Simulation summary

formula, space group, system, theory, remark, E_vac − E_CBM [eV]
Ba2HgO2Br2 (010) surface, #12, 10.6-Å-thick slab, HISS+SOC, -, 1.49
CdGaSbSe (11-20) surface, #160, 19.4-Å-thick slab, vdW-DF3-opt2, -, 4.53
InGa2As2Sb (010) surface, #8, 4.2-Å-thick slab, DFT-PBEsol, -, 3.73
Sr4CaTe5 (110) surface, #139, 6.6-Å-thick slab, hybrid DFT (HSE06), -, 2.31
CaTiN2 (100) surface, #59, 9.0-Å-thick slab, HISS, -, 1.44
Ca2MnBr6, -, "neutral V_{Ca} in a sheet, 27-atom supercell", HSE12s, doubtful, 6.85
tetragonal CsAuBr3 perovskite, I4/mmm, "(100) surface, 11.5 Å film", DFT (r2SCAN), -, 5.36
BeHgS2 (11-20) surface, #160, 3.7-Å-thick slab, MS-PBEl, -, 3.55
Mo3S2Se4, -, "neutral S vacancy (site 1 of 2) in a sheet, 27-atom cell", DFT (r2SCAN), doubtful, 4.39
rutile MgF2 (110) surface, #136, 13.1-Å-thick slab, r2SCAN+D4, -, 2.41
SrWGaO5 (010) surface, #15, 9.1-Å-thick slab, DFT (r2SCAN), -, 3.54
KAgSe, P4/nmm, "(100) surface, 8.9 Å film", PBEsol+D3(BJ), -, 2.60